r2SCAN on HSE06 geometries run on magnesium oxide, magnesium–oxygen divacancy (VMg–VO), charge -1, spin 1/2, about C4v symmetry, nucleus: Mg with 5 O at 2.02 to 2.14 Å, 3.12 Å from the atom with the most spin, mean of 4 alike finished: CQ(²⁵Mg) = 7.30 MHz, atomic spin population (Voronoi partitioning) = 0.138 electrons